Computed values

DD-RSH-CAM predicts that C5H7N3O3 (P21/c) (at 2 GPa) has a calculated Eg^dir of 4.889 eV.

DFT (r2SCAN) predicts that ScZn₃AlO₆ (R3m) (-1.5% biaxial strain in the (11-20) plane) has an E(ε) − E(0) of 4.353 meV per atom and an average in-plane normal stress (+ tensile, − compressive) of -3.987 GPa.

DFT (PBEsol) predicts that SrPdBr6 (R-3) has an elastic stiffness coefficient c33 of 41.27 GPa, an elastic stiffness coefficient c44 of 10.43 GPa, an aggregate shear-wave velocity VS of 1.281 km s⁻¹ and a Debye temperature from elastic constants of 139.5 K.

BEEF-vdW gives Ti2WAl2 (C2/m) a volume of 16.1 A^3/atom.